Computed values

Pt3Pd2, (110) surface slab, parent-cubic {100} orientation, thickness of about 8 Å, with replacement of the outermost palladium by copper by PBEsol → DOS within ~0.2 eV of EF 1.591 states/eV per atom
CoPt5 [P4/mmm, tetragonal], (1 1 0) surface plane, 7.7-Å-thick slab by PBEsol → DOS within ~0.2 eV of EF 1.349 states/eV per atom, spin polarization P close to the Fermi level -12.66 %, largest on-site spin moment 2.080 μB
InBi [Pmmn], (010) surface, 14.1 Å film by HSE06 (remark: doubtful) → DOS within ~0.2 eV of EF 0.444 states/eV per atom
Rh2Ni3, (001) surface slab, ≈13-Å-thick layer, film plane {110} in the underlying cubic frame by HSE06 → DOS within ~0.2 eV of EF 0.361 states/eV per atom, spin polarization P close to the Fermi level -29.59 %, largest on-site spin moment 1.244 μB
HfZr2Ag [P4/mmm, tetragonal], (1 1 0) surface plane, 11.1-Å-thick slab by r²SCAN (remark: doubtful) → DOS within ~0.2 eV of EF 1.181 states/eV per atom
Ag8In [I4/mmm, tetragonal], (1 0 0) surface plane, 4.3-Å-thick slab by vdW-DF2 (remark: doubtful) → DOS within ~0.2 eV of EF 0.244 states/eV per atom
Nb2IrPd [P4/mmm, tetragonal], (1 1 0) surface plane, 4.0-Å-thick slab by r²SCAN+rVV10 (remark: doubtful) → DOS within ~0.2 eV of EF 1.157 states/eV per atom
Rh3Ga2Al2 [R-3m, rhombohedral] by GAM → DOS within ~0.2 eV of EF 0.491 states/eV per atom
Zr2TiSe3Te3 [Cm, monoclinic], isolated sheet, number of layers: 2 by LDA → DOS within ~0.2 eV of EF 0.264 states/eV per atom
Si3C [Cmcm, orthorhombic], (0 0 1) surface plane, 10.0-Å-thick slab by MS-PBEl → DOS within ~0.2 eV of EF 0.223 states/eV per atom
Y2ScAg [P4/mmm, tetragonal], (1 1 0) surface plane, 4.9-Å-thick slab by HISS → DOS within ~0.2 eV of EF 0.788 states/eV per atom
K2NaZnF6 [Fm-3m, cubic] by PBEsol → DOS within ~0.2 eV of EF 0.839 states/eV per atom, G_Hill 19.62 GPa, VRH Young's modulus 51.36 GPa, single-crystal elastic constant C11 82.50 GPa, single-crystal elastic constant C12 25.91 GPa, single-crystal elastic constant C44 15.30 GPa
RuCo2Al3 [P4/mmm], (110) surface, 4.1 Å film by PBEsol → DOS within ~0.2 eV of EF 1.511 states/eV per atom, spin polarization P close to the Fermi level -45.62 %
Zr3FeCu [C2/m, monoclinic], (1 0 0) surface plane, 11.8-Å-thick slab by r²SCAN → DOS within ~0.2 eV of EF 0.884 states/eV per atom
Ti3V [Cmcm], (001) surface, 8.5 Å film by PBEsol → DOS within ~0.2 eV of EF 1.450 states/eV per atom
ZrRuIn [Cmcm, orthorhombic], (1 1 0) surface plane, 8.1-Å-thick slab by MS-PBEl → DOS within ~0.2 eV of EF 0.628 states/eV per atom